Calculated properties

According to HSE06 on r2SCAN+rVV10 geometries, antipolar o-ZrO₂ (Pbca) with 12.5% Al cation substitution compensated by 3.12% vacancies on the O sublattice (clamped to the polar phase's (111) plane at 0% biaxial strain, in its own lowest orientation, one quasi-random Zr28Al4O62 cell) (remark: not checked against measurements; the polar phase is strongly distorted) has an offset of the highest occupied level from that of the polar Pca2_1 film, aligned at the anions of 0.08 eV and a lowest unoccupied level relative to that of the polar Pca21 film, aligned at the anions of -0.20 eV.
At the r2SCAN with semicore states level, a Ga atom (bonded to 5 O at 1.89 to 2.06 Å) in amorphous In-Ga-Zn-O (In:Ga:Zn = 1:4:1) (defect-free, quenched sample 3) (remark: such values missed their lab check; a learned potential made the glass; the sign means little, as η is near 1) shows a NQCC C_Q for Ga-71 of 13.9 MHz.
At the CCSD(T)//ωB97X-D3(BJ) level, the protolysis MoOCl₄ + CH₃C(O)OH → MoO(CH₃C(O)O)Cl₃ + HCl (gas phase) (remark: the same calculation in ωB97M-V missed its lab check on transition metals' reaction enthalpies) shows a heat of reaction ΔH at 298 K of -17.3 kJ mol⁻¹.
At the RPBE level, a Ge dangling bond (backed by two Ge and one Si) near the interface of SiO2 on relaxed Si0.25Ge0.75(001) (0.5 Å into the Si0.25Ge0.75 from interface 2, total charge 0, reaction: Ge• + NH3 → Ge-NH2 + H) (remark: one path at one site in one model; the bonds that change differ from those named; the released atom ends up bonded, not free; the reactants have a lower arrangement; not checked against measurements) shows a forward reaction barrier of 0.95 eV and a reaction energy, ΔE of 0.68 eV.